First-principles data

Crystal; Case; Theory; Remark; ΔE_elec of reaction [eV]; ΔG_rxn (200 °C, each gas at 1 bar) [eV]; ΔG_rxn (300 °C, each gas at 1 bar) [eV]; ΔG_rxn (400 °C, each gas at 1 bar) [eV]
reaction TiCl4(g) + 5/2 [AlI3]2(g) + 7/2 H2(g) → TiAl(s) + 4 AlClI2(g) + 7 HI(g); -; r2SCAN+rVV10//rev-vdW-DF2; this method missed its lab check, putting depositions too far uphill; 9.47; 5.97; 5.32; 4.68
reaction MoOCl4(g) + 2 chd(g) → Mo(s) + 2 C6H6(g) + 1/2 O2(g) + 4 HCl(g); chd: 1,3-cyclohexadiene; RPBE//rev-vdW-DF2; this method missed its lab check, putting depositions too far uphill; 2.52; -0.04; -0.48; -0.94
reaction TiBr₄(g) + 3/2 Si₂H₆(g) → TiSi(s) + 2 SiBr₂(g) + 9/2 H₂(g), per TiBr₄ consumed; -; RPBE//rev-vdW-DF2; this method missed its lab check, putting depositions too far uphill; 2.82; 0.34; -0.12; -0.59
reaction 19/6 NiAl(s) + NiCl2(g) → 5/6 Ni5Al3(s) + 2/3 AlCl3(s); -; rev-vdW-DF2; this method missed its lab check, putting depositions too far uphill; -3.90; -2.82; -2.61; -2.40
reaction 5/2 Mo(s) + HCHO(g) → Mo2C(s) + 1/2 MoO2(s) + H2(g); -; rev-vdW-DF2; not checked against measurements; -2.58; -2.44; -2.37; -2.32
reaction Rh(acac)(CO)2(g) + 5/2 H2(g) → Rh(s) + 4 CO(g) + 3 CH4(g); acac: acetylacetonate; optB88-vdW//rev-vdW-DF2; this method missed its lab check, putting depositions too far uphill; 1.18; -1.44; -1.99; -2.52
the reaction Co(CH2CHCH2)(CO)3(g) + 2 SiH3N(CH3)2(g) → CoSi2(s) + CH3CHCH2(g) + 2 HN(CH3)2(g) + 3 CO(g) + 3/2 H2(g); -; r2SCAN+rVV10//rev-vdW-DF2; this method missed its lab check, putting depositions too far uphill; 0.85; -1.99; -2.57; -3.14
reaction NiCp(NO)(g) + 2 SiH4(g) → NiSi2(s) + 1/3 CpH(g) + 2/3 C2H2(g) + HCN(g) + CO(g) + 13/3 H2(g); -; optB88-vdW//rev-vdW-DF2; this method missed its lab check, putting depositions too far uphill; 0.43; -2.65; -3.21; -3.79
reaction Ta(CH3)3Cl2(g) + 4 [Al(CH3)2Cl]2(g) → Al3Ta(s) + 5 Al(CH3)Cl2(g) + 14 CH3(g); -; r2SCAN+rVV10//rev-vdW-DF2; this method missed its lab check, putting depositions too far uphill; 26.80; 15.53; 13.50; 11.49
the reaction RhH(PF3)4(g) + AlH(CH3)2(g) → RhAl(s) + 4 PF3(g) + 2 CH4(g); -; RPBE//rev-vdW-DF2; this method missed its lab check, putting depositions too far uphill; -2.40; -4.99; -5.51; -6.01
reaction Ru(CH2CHCHCH2)(PhEt)(g) + 12 (CH3)2NNH2(g) → Ru(s) + 12 CH3NCH2(g) + 12 HCN(g) + 20 H2(g); PhEt: ethylbenzene; r2SCAN+rVV10//rev-vdW-DF2; this method missed its lab check, putting depositions too far uphill; 25.29; -2.11; -6.60; -11.16
the reaction 2 MoOCl4(g) + 7 SiH2Cl2(g) → MoSi2(s) + MoO2Cl2(g) + 5 SiCl4(g) + 7 H2(g); -; r2SCAN+rVV10//rev-vdW-DF2; this method missed its lab check, putting depositions too far uphill; -5.76; -7.32; -7.59; -7.87
reaction 3 Pt(CH2CHCH2)2(g) + SiH2Cl2(g) → Pt3Si(s) + 3 CH3CHCH2(g) + 3/2 C2H4(g) + 3 C2H2(g) + 2 HCl(g); -; optB88-vdW//rev-vdW-DF2; this method missed its lab check, putting depositions too far uphill; 2.06; -2.55; -3.44; -4.33
reaction 5 MoF6(g) + 13 SiH3CH3(g) → Mo5Si3(s) + 10 SiF3CH3(g) + 39/2 H2(g) + 3 CH3(g); -; RPBE//rev-vdW-DF2; this method missed its lab check, putting depositions too far uphill; -28.23; -36.68; -38.26; -39.88
the reaction Ir(acac)3(g) + 9/2 CH3OH(g) → Ir(s) + 6 CH3CHO(g) + 3/2 C2H4(g) + 9/2 HCHO(g); acac: acetylacetonate; optB88-vdW//rev-vdW-DF2; this method missed its lab check, putting depositions too far uphill; 6.73; 0.36; -0.76; -1.87
W(C₆H₆)₂(g) + 2 SiH₄(g) → WSi₂(s) + 2 C₆H₆(g) + 4 H₂(g); -; optB88-vdW//rev-vdW-DF2; this method missed its lab check, putting depositions too far uphill; -3.56; -5.30; -5.64; -5.99